{"compound": "Sr3LaMn2O8", "space_group": "Amm2", "system": "(001) surface", "method": "r2SCAN meta-GGA", "surface energy [J m-2]": 0.81}
{"compound": "CdIn2SnN4 (110)", "space_group": "#121", "method": "r2SCAN meta-GGA", "surface energy [J m-2]": 1.52}